Computed values

At the r2SCAN meta-GGA level, SrNiPtSi2 (I-4m2) shows a mean Bader effective charge QB of Sr of 1.38 e, a mean Bader effective charge QB of Ni of -0.27 e, a mean Bader effective charge QB of Pt of -1.65 e and a mean Bader effective charge QB of Si of 0.27 e.

According to r2SCAN meta-GGA, Ag₅Pd₂ (C2/m) has a B0 of 124 GPa.

According to r2SCAN+U, CaMnO2Br (C2/m) has an effective mass of electrons of 1.30 m0.

At the r2SCAN meta-GGA level, InZn₄Ag₃Ca₂ (P4̄m2) shows a density of states at the Fermi energy of 0.48 per eV per atom.

At the r2SCAN+rVV10 level, C₇H₁₅N₃O₆ (P1) shows an effective mass of electrons of 7.30 m0.

At the r2SCAN meta-GGA level, InAuLa (Pnma) shows a calculated band gap with SOC of 0.00 eV.

According to r2SCAN+rVV10, La3MgBi5 (P63/mcm) has a resistivity × MFP, worst axis of 37.1 ×10⁻¹⁶ Ω m².

At the r2SCAN meta-GGA level, full-Heusler InCrCo₂ shows a Co-3d N(EF) per eV per Co atom of 0.71, a Cr-3d N(EF) per eV per Cr atom of 1.33, an In-5s N(EF) per eV per In atom of 0.070 and an In-5p N(EF) per eV per In atom of 0.28.

According to r2SCAN+U, VAlGaF₆ (P312) has a hull distance of 131 meV/atom and a density ρ of 3.29 g cm⁻³.

According to r2SCAN+rVV10, CdBa₂Se₃ (Pnma) has an energy offset between the first and second valence bands of 0.00 eV.

According to r2SCAN meta-GGA, Rb2NpSi3O9 (P63/m) has an electron effective mass along the c axis of 11 m0.

At the r2SCAN+rVV10 level, SnAs₂ (Pa3̄) shows an abs. cross section per particle volume (small sphere in water, 400–700 nm) of 10 μm²/μm³ and an abs. cross section per particle volume (small sphere in water, 700–1350 nm) of 3.8 μm²/μm³.

At the r2SCAN meta-GGA level, InLa (Cmcm) shows a Re(ε) at 633 nm of 2.2 and an imaginary part of the dielectric function at 633 nm of 20.

According to r2SCAN meta-GGA, PtPd₆Ti (P4/mmm) has a hyperbolic bandwidth of 0.00 eV and a mean interband ε″ (800–2500 nm) of 54.

At the r2SCAN+rVV10 level, Ti₃Te₂ (I4/mmm) shows a tellurium electric field gradient (Vzz) of 0.95 ×10²¹ V/m² and a ηQ(Te) of 0.12.

According to r2SCAN meta-GGA, W₂ScAgO₈ (C2/c) has an Ag 4d orbital occupancy per atom of 9.8, a centroid of the occupied Ag 4d PDOS (E_VBM = 0) of -1.31 eV, a Sc 3d orbital occupancy per atom of 1.1, a centroid of the occupied Sc 3d PDOS (E_VBM = 0) of -4.16 eV, a W 5d orbital occupancy per atom of 3.1 and a centroid of the occupied W 5d PDOS (E_VBM = 0) of -5.30 eV.

At the r2SCAN meta-GGA level, Rh₂Zr₃Mg (P4mm) shows a density of states at the Fermi energy of 0.53 per eV per atom.

According to r2SCAN meta-GGA, Bi₂GaInAu₄ (P2/m) has a resistivity × MFP, worst axis of 11.4 ×10⁻¹⁶ Ω m².

According to r2SCAN+U+rVV10, Mo₃SCl₇ (P3m1) has a hole effective mass in the ab plane of 1.8 m0 and a hole effective mass along the c axis of 2.1 m0.

According to r2SCAN meta-GGA, CrPtPbO₆ (P3̄1c) has a separation of the two highest valence bands in the VBM spin channel of 0.00 eV.

According to r2SCAN meta-GGA, BiAu₃Mg₄ (R3̄m) has a B0 of 64 GPa.

At the r2SCAN meta-GGA level, InMgSr₄ (P4/mmm) shows a mean Sr Bader volume of 32.2 Å3, a mean Mg Bader volume of 64.1 Å3 and a mean In Bader volume of 60.0 Å3.

According to r2SCAN meta-GGA, Ir₂PdS₄ (Pnma) has an energy offset between the first and second valence bands of 0.00 eV.

According to r2SCAN + SOC, Ni₉CoGe₂ (P4/mmm) has a Co orbital moment for magnetization along the c axis of 0.075 μB and a local orbital moment on Co for spin quantisation along the a axis of 0.079 μB.